First-principles data

wurtzite GaN co-doped with Li (8.33% of cation sites) and Ta (8.33% of cation sites), stress-free, one quasi-random Ga40Li4Ta4N48 cell, uniform polarization reversal through the layered hexagonal structure | r²SCAN (remark: the same calculation in r2SCAN+rVV10 missed its lab check; real films switch at far lower fields) | intrinsic E_c from the steepest slope of the path (forward) 27.1 MV/cm | homogeneous-switching coercive field from the path's steepest slope, backward 26.6 MV/cm
single Zn atom on freestanding monolayer 1H-MoTe2 with an O_Te substitutional defect in the upper face, at the transition state for passing through | r2SCAN+rVV10 | energy cost of deforming the sheet 1.67 eV
wurtzite ZnO (space group P63mc), Rh on Zn's site, charge 0, spin 3/2, about C3v symmetry, nucleus: O with 4 Zn at 1.97 to 1.99 Å, 3.21 Å from the atom with the most spin | r2SCAN on HSE06 geometries | ¹⁷O quadrupolar coupling constant C_Q 0.16 MHz | site spin magnetisation (Voronoi-cell integration) 0.009 electrons
amorphous mixed oxide of indium, gallium and zinc in the atomic proportions 3:2:1, metal with a share of the trapped electrons at an O vacancy holding one H (charge -1; with two electrons trapped on metals) | LAK on r2SCAN geometries (remark: such values missed their lab check; a learned potential made the glass; most sites may ionize in a larger cell; some sites include a lasting rearrangement of the glass; most sites are probably less stable than at charge +1) | ⁷¹Ga nuclear quadrupole coupling constant C_Q (mean absolute value, 18 sites with Ga in that position) 24.2 MHz | minimum absolute ⁷¹Ga quadrupolar coupling constant C_Q among 18 sites where that atom is Ga 5.8 MHz | greatest absolute value of e²qQ/h (C_Q) for ⁷¹Ga among 18 such sites occupied by gallium 49.2 MHz | 1σ dispersion of the absolute quadrupole coupling constant C_Q of gallium-71 over 18 sites occupied by gallium 11.7 MHz | mean magnitude of the ⁷¹Ga quadrupole coupling constant C_Q over the 13 sites bonded to 3 O 25.3 MHz | mean magnitude of the ⁷¹Ga quadrupole coupling constant C_Q over the 3 sites bonded to 4 O 11.7 MHz
scandium interstitial in amorphous Si2N2O, Fermi level at mid-gap | PBEsol on r2SCAN geometries (remark: not checked against measurements; a learned potential made the glass; the guest binds to a flaw of the glass in some cells) | energetically favoured charge state 1 e
bare Ru(10-10) slab, recoil ejection of Ru from the surface, kick 25° from the outward normal at a random open azimuth to the Ru atom, which has 8 Ru-Ru bonds to the surface and is outermost, 0.92 nm² cell at 0 K, one trajectory after a recoil of 11.24 eV | r2SCAN molecular dynamics | Ru kinetic energy perpendicular to the surface at 12.9 fs 8.32 eV | Ru kinetic energy perpendicular to the surface at 25.44 fs 7.16 eV | Ru kinetic energy perpendicular to the surface at 41.23 fs 5.58 eV | Ru kinetic energy perpendicular to the surface at 56.03 fs 4.23 eV | Ru kinetic energy perpendicular to the surface at 75 fs 2.98 eV | Ru kinetic energy perpendicular to the surface at 98.89 fs 1.98 eV
wurtzite GaN (space group P63mc), Mn on Ga's site next to O on N's site, charge 0, spin 5/2, about Cs symmetry, nucleus: Ga with 4 N at 1.90 to 1.96 Å, 3.19 Å from the atom with the most spin, mean of 2 alike | PBEsol on HSE06 geometries | ⁶⁹Ga quadrupole coupling constant -10.3 MHz | site spin magnetisation (Voronoi-cell integration) 0.015 electrons
substitutional N on an O site with added H near the amorphous SiO2/amorphous InGaZnO4 interface, 6.3 Å into the amorphous InGaZnO4 from interface 2 | HSE06 (remark: one site in one model; the glass itself may hold the carrier; an unsure charge correction; this method missed its lab check) | ε(+2/0) − E_VBM, a-InGaZnO4 2.10 eV
(101) surface of α-cristobalite SiO2 with 4.9 Q³ silanols/nm², loss peak (mostly the O-H stretch of hydrogen-bonded OH bonded to Si) in the infrared difference spectrum (after less before, reacting groups only, field normal to the surface, 20 cm-1 line width) of the step O-MoCl4* + BEt3 → O-MoEtCl3* + BEt2Cl (earlier: MoCl5 binds at O-H and loses Cl as HCl), 1.6 nm² cell | r2SCAN+rVV10 (remark: such values missed their lab check in r2SCAN+rVV10; the product may have lower forms) | harmonic normal-mode frequency 3634 cm⁻¹
m-hafnium(IV) oxide, barium substitutional on hafnium paired with a niobium substitutional on hafnium, charge -1 | r²SCAN (remark: such values missed their lab check) | initial-state shift in O 1s core-electron binding energy (ΔCEBE) from its perfect-crystal value, for a single atom 1.3 Å from the defect center 0.01 eV | initial-state shift in O 1s core-electron binding energy (ΔCEBE) from its perfect-crystal value, for a single atom 1.5 Å from the defect center 0.32 eV | initial-state shift in O 1s core-electron binding energy (ΔCEBE) from its perfect-crystal value, for a single atom 2.4 Å from the defect center 0.36 eV | initial-state shift in O 1s core-electron binding energy (ΔCEBE) from its perfect-crystal value, for a single atom 2.7 Å from the defect center -0.17 eV | initial-state shift in O 1s core-electron binding energy (ΔCEBE) from its perfect-crystal value, for a single atom 2.8 Å from the defect center -0.91 eV | initial-state shift in O 1s core-electron binding energy (ΔCEBE) from its perfect-crystal value, for a single atom 3.0 Å from the defect center -0.51 eV
aqueous [Ni(C3H4N2)2(OH)(H2O)3]⁺ ion, octahedral, triplet, ligand bound by 2 ring N, protonated at ring N ×2; ligand, in any protonation state: imidazole | B3LYP-D4/C-PCM with 12 explicit outer waters | mean coordination bond length ⟨Ni–N(ring)⟩ 2.067 Å | average Ni–O(hydroxide) bond length 2.059 Å | average Ni–O distance to the coordinated water molecules 2.179 Å | number of hydrogen bonds accepted from the solute by outer-shell water molecules 8 | hydrogen-bond number N_HB (donor: outer waters, acceptor: solute) 4
silylation channel of the gas-phase NbCl5 + Si2Cl6 reaction leading to Nb(SiCl3)Cl4 + SiCl4 | CCSD(T)//ωB97X-D3(BJ) (remark: not checked against measurements) | 298 K reaction enthalpy 4.2 kJ mol⁻¹
chlorine substituting for oxygen in amorphous indium gallium zinc oxide (In:Ga:Zn = 3:1:1), at an O site originally bonded to Zn at 2.07 Å, In at 2.12 Å, In at 2.16 Å, In at 2.22 Å | r²SCAN (remark: a learned potential made the glass; not checked against measurements; one site in one model) | Fermi level, counted upwards from the conduction band minimum, at which the ion takes two electrons and parts into a neutral O vacancy and a distant ion (charge +1) 0.54 eV
Al7BN8 (space group Cm), Au on B's site, an ordered alloy | r2SCAN with HSE06 band edges (remark: a charge may not be stable) | highest thermodynamically stable charge state 2 e
alpha-aluminum(III) oxide (space group R-3c), silicon substitutional on aluminum, net spin 0 μB at charge -1 and 1 μB at charge -2 | HISS (remark: it has rearranged away from the named sites; from an extrapolated curve; such values missed their lab check) | Franck–Condon shift d_FC in charge state -2, from the geometry of charge state -1 2.94 eV | Huang–Rhys factor in charge state -2, starting from the geometry of charge state -1 67
solid Zr(C13H14)(OMe)(Me) (C13H14 has SMILES CC(C)(c1ccc[cH-]1)c1ccc[cH-]1), molecular crystal, space group P21/c, 4 formula units per primitive cell | r2SCAN+rVV10//rev-vdW-DF2 (remark: the same calculation in rev-vdW-DF2 missed its lab check on differences between like compounds; melting and decomposition are ignored) | decadic logarithm of the saturation pressure p_sat in Pa at 25 °C -2.6 | decadic logarithm of the saturation pressure p_sat in Pa at 50 °C -1.1 | decadic logarithm of the saturation pressure p_sat in Pa at 100 °C 1.3 | decadic logarithm of the saturation pressure p_sat in Pa at 150 °C 3.1 | T_sub at a vapor pressure of 1 Torr 394 K
GaMe3 adsorbed on Ge(100)-(2×1), with one SH and one H on each dimer, and every SH on the same side of the row, coverage 0.78 per nm², intact | ωB97M-V//r2SCAN+rVV10 (remark: not checked against measurements; at best metastable, as a reacted form is lower in r2SCAN+rVV10) | energy of adsorption, negative when adsorption is favorable -0.62 eV
bare monoclinic ZrO2(-111), Xe atom (bonded to 2 F) of intact adsorbed XeF2, coverage 0.75 per nm² | r2SCAN+rVV10 (remark: at best metastable, as a reacted form is lower) | minimum bond distance r_min(Xe–F) 1.96 Å | longest Xe–F bond length 2.09 Å | vertical position with respect to the top non-H surface atom prior to adsorption 2.1 Å
clean (111) surface of rhodium, O atom (bonded to H and C, and to Rh of the surface) of intact adsorbed tBuOH, coverage 1.01 per nm² | r2SCAN ΔSCF on r2SCAN+rVV10 geometries (remark: its lab check passed, but had no case like this) | binding energy of the O 1s photoemission line (zero at the Fermi level, calibrated using one measured line) 532.61 eV
amorphous InGaZnO4 (cooled at 3 K/ps), Zn atom (bonded to 4 O; 3.36 Å from the defect) at interstitial H (charge +1; as a hydroxyl; nearest metals Ga at 2.3 Å, Ga at 2.6 Å, In at 2.8 Å, Zn at 2.9 Å and In at 3.0 Å) | HSE06 on r2SCAN geometries (remark: such values missed their lab check; a learned potential made the glass; includes a lasting rearrangement of the glass) | ⁶⁷Zn quadrupolar coupling constant C_Q 36.1 MHz
beta-trisilicon tetranitride (space group P6_3/m), nitrogen vacancy paired with interstitial hydrogen, on the N site with 3 Si neighbours at a mean 1.74 Å, net spin 1 μB at charge -1 and 0 μB at charge -2, in a metastable form at charge -1 | DD-r2SCAN (remark: one charge is never the lowest (negative U); such barriers missed their lab check, and real ones can be far lower) | classical electron trapping barrier from configuration-coordinate potential energy curves, defect charge -1 before capture 0.80 eV | nonradiative electron capture barrier in the Marcus approximation, charge state -1 before capture 0.81 eV | Marcus activation energy for hole capture by the defect in charge state -2 1.92 eV
romarchite (tin(II) oxide), indium substitutional on tin paired with the oxygen vacancy, charge +1, atom: In with 3 O at 2.28 to 2.41 Å, part of the defect | PBEsol ΔSCF on r2SCAN geometries (remark: such values missed their lab check, which had only other elements) | In 3d BE shift referenced to the indium-on-tin defect with charge -1 0.54 eV
trigonal V2N (divanadium nitride) (space group P-31m), vacancy-mediated iridium diffusion, on V's site, paired with a vacancy of V | r²SCAN | net atomic charge of Ir from Bader analysis, lowest-energy state -0.48 e | m_Ir, lowest-energy state 0 μ_B | defect-induced volume change upon relaxation, lowest-energy state -0.8 Å3 | shortest Ir-N distance in the lowest-energy state 2.05 Å
anatase titanium(IV) oxide, nickel substitutional on titanium, net spin 2 μB at charge +2 and 1 μB at charge +1 | HSE06 (remark: the same atoms are lower as another defect; such values missed their lab check) | effective phonon energy ħΩ in charge state +2, along the +2/+1 configuration coordinate 35 meV | Franck–Condon shift d_FC in charge state +1, from the geometry of charge state +2 1.19 eV | Huang–Rhys factor in charge state +1, starting from the geometry of charge state +2 24 | effective phonon energy ħΩ in charge state +1, along the +2/+1 configuration coordinate 44 meV | PL band width W(0 K) for electron capture by the +2 state 0.49 eV
regular Ge-O bond near the GeO2/Ge(001) interface, 1.4 Å into the amorphous GeO2 from interface 1, total charge 0, reaction: Ge-O + H2 → Ge-H + H-O | RPBE (remark: one path at one site in one model; may include a change elsewhere in the stack; not checked against measurements) | forward energy barrier 1.58 eV | activation energy for the reverse reaction, E_a,r 1.86 eV | reaction energy, ΔE -0.28 eV
the reaction Al(dmap)(CH3)2* → Al(CH3)2* + dmap* on Al-terminated NiAl(100), dmap: 1-dimethylamino-2-propoxide | optB88-vdW//rev-vdW-DF2 (remark: the same calculation in rev-vdW-DF2 missed its lab check) | barrier height from the adsorbed reactant to the transition state 0.42 eV | E_TS − E(gas-phase reactant) -1.91 eV
SnSSe-on-ZrSe2 bilayer, AbC AbC stacked, with the SnSSe layer ordered Se-Sn-S upward, sites lettered from the bottom, anions in capitals, strained to a common lattice | LDA (remark: not checked against measurements; rough, as the gap is nearly or fully closed) | valence band edge referenced to the upper vacuum level -5.964 eV | E_CBM w.r.t. the vacuum above the top surface -5.837 eV
cubic BN (F-43m) with Si on 6.25% of the N sites (5.3×10²¹ cm⁻³), periodic array of neutral dopants, at the undoped r2SCAN lattice, site symmetry -43m, no spin-orbit coupling | TASK on r2SCAN geometries (remark: not checked against measurements; another form is close in energy, and other methods may prefer it; its carriers are neither clearly free nor bound) | doping-induced conduction band edge shift (aligned at the host cores) 0.004 eV | retained spectral weight at the conduction band minimum (CBM) 95 % | Si contribution to the conduction band minimum 8.4 % | CBM exchange splitting ΔE_ex (minority − majority) 0.086 eV
amorphous Ga-Zn-O with Ga:Zn = 2:1, Ga atom (bonded to 4 O; 3.39 Å from the defect) at an O vacancy (charge +2; the missing O was bonded to 2 Ga and 1 Zn; nearest metals Ga at 1.9 Å, Ga at 2.1 Å, Zn at 2.5 Å, Ga at 3.4 Å and Ga at 3.5 Å) | r²SCAN (remark: such values missed their lab check; a learned potential made the glass) | nuclear quadrupole coupling constant C_Q of ⁷¹Ga 25.3 MHz | EFG asymmetry parameter η 0.79
(100) surface of δ-ZnCl2, reaction Zn(OH)* + Cl* → Zn vacancy + ZnCl(OH)(g) at a top Zn atom (originally bonded to 4 Cl), 1.82 nm² cell | r2SCAN+rVV10 (remark: not checked against measurements) | energy required for desorption of the etch product 3.16 eV
GeSe glass, reaction Ge-Se + NH3 → Ge-NH2 + H-Se of one molecule with one Ge-Se bond, mean over 3 typical bonds | r2SCAN+rVV10 (remark: barely checked against measurements; a learned potential made the glass; probably about 0.2 eV too low, to judge by coupled cluster on molecules; many such bonds gave no path; at some sites the attacked bond doesn't fully break; a higher saddle may lie on the way; at some sites a higher saddle may lie on the way) | energy of the transition state with respect to the separated reactants (free molecule and glass) 1.68 eV
atomic Cl adsorbed on Si-terminated NbSi2(10-12) precovered with 9.1 Cl per nm², 1.53 nm² cell | rev-vdW-DF2 (remark: this method missed its lab check on clean surfaces; the surface itself rearranges; the layer rearranges into a higher form than its reference, and a lower one may exist; the layer has a lower arrangement that the search missed; the search may have missed a lower arrangement of the layer; may include a further rebuilding of the surface) | E_ad (negative = bound) -3.34 eV | change in E_ads with respect to the pristine surface (positive = less strongly bound) 0.39 eV